First-principles data

r²SCAN predicts that Sr₇Mg₁₆TiO₂₄ (space group Fmm2, no. 42) has an energy of formation of -2.84 eV/atom.